Computed values

## HfZrO4 (Pc), Sc on Hf's site next to interstitial H, polar orthorhombic phase, Hf and Zr in alternate (001) planes, charge +1, spin 1/2, about C1 symmetry, nucleus: Zr with 7 O at 2.02 to 2.28 Å, 2.28 Å from the atom with the most spin
DD-PBE0 on HSE06 geometries results
remark: the isotropic part lacks core polarization
b(⁹¹Zr) (axial hf coupling, A∥ = a + 2b): 0.32 MHz

## monoclinic zirconium(IV) oxide, Al atom occupying a Zr lattice site next to the O vacancy, charge 0, spin 1/2, on the O site with 3 Zr at a mean 2.09 Å, about C1 symmetry, nucleus: Zr with 6 O at 2.04 to 2.26 Å, with the most spin
HSE06 hybrid DFT results
remark: hardly checked against measurements for such a metal; the orbital term is left out, and may be large; the isotropic part lacks core polarization
b(⁹¹Zr) (axial hf coupling, A∥ = a + 2b): -15.2 MHz

## monoclinic hafnium(IV) oxide, Zr atom occupying a Hf lattice site next to an interstitial N atom, charge +2, spin 1/2, about C1 symmetry, nucleus: Zr with 7 O at 2.07 to 2.29 Å and 1 N at 2.40 Å, part of the defect, 2.4 Å from the atom with the most spin
r²SCAN on HSE06 geometries results
remark: the isotropic part lacks core polarization; in a test radical the isotropic part was over 25% off the all-electron value
b(⁹¹Zr) (axial hf coupling, A∥ = a + 2b): 0.67 MHz

## sapphire (aluminum(III) oxide), Cl atom occupying an O lattice site next to a Zr atom occupying an Al lattice site, charge 0, spin 1, about C1 symmetry, nucleus: Zr with 5 O at 2.11 to 2.31 Å and 1 Cl at 2.35 Å, part of the defect and with the most spin
DD-PBE0 on HSE06 geometries results
remark: hardly checked against measurements for such a metal; the ground state is unsure; the orbital term is left out, and may be large; the isotropic part lacks core polarization
b(⁹¹Zr) (axial hf coupling, A∥ = a + 2b): -10.5 MHz

## cubic yttrium sesquioxide (Ia-3), Zr atom occupying an Y lattice site next to the Y vacancy, charge -1, spin 1/2, on the Y site with 6 O at a mean 2.28 Å and the Y site with 6 O at a mean 2.28 Å, about C1 symmetry, nucleus: Zr with 6 O at 1.98 to 2.28 Å, part of the defect, 5.71 Å from the atom with the most spin
PBEsol on HSE06 geometries results
remark: this charge is never the stable one; the isotropic part lacks core polarization
b(⁹¹Zr) (axial hf coupling, A∥ = a + 2b): -0.03 MHz

## zircon-type ZrSiO4, La atom occupying a Zr lattice site next to a N atom occupying an O lattice site, charge +1, spin 1/2, about C1 symmetry, nucleus: Zr with 7 O at 2.04 to 2.50 Å and 1 N at 2.26 Å, 2.26 Å from the atom with the most spin
PBEsol on HSE06 geometries results
remark: a lower, rearranged state exists; the isotropic part lacks core polarization
b(⁹¹Zr) (axial hf coupling, A∥ = a + 2b): -2.32 MHz